Simulation summary

GaIn2Zr (space group I4/mmm), pressure: 1.5 GPa; HSE06 (remark: without LO-TO splitting); ω_max(Γ) 198 1/cm
Au2HgSiTe4 (space group I-42m); PBEsol; G_H 15.69 GPa; Young's modulus (Voigt–Reuss–Hill average) 42.97 GPa; elastic tensor component C11 68.97 GPa; elastic tensor component C12 47.40 GPa; elastic tensor component C13 49.62 GPa; elastic tensor component C33 62.34 GPa
ordered Ga0.875Al0.125Sb (space group R3m); PET-OMAD-S (machine-learned potential); atomic volume 28.6 Å^3/atom
O4Rb4Ru (space group C2/m), +3.38% [100]/[010] shear strain; PBEsol; lowest optical phonon frequency at Γ (imaginary shown as negative) 72.99 1/cm